Computed values

At the RPBE//rev-vdW-DF2 level, SiHCl3 on TaSi2(10-12) with Si termination and an Cl precoverage of 7.9 per nm² (slab area 1.53 × 10⁻¹⁴ cm² per cell) (remark: the same calculation in rev-vdW-DF2 missed its lab check on clean surfaces; the surface itself rearranges; the layer rearranges into a lower form than its reference; may include a further rebuilding of the surface) shows a ΔE_ads (negative for stable adsorption) of 0.20 eV.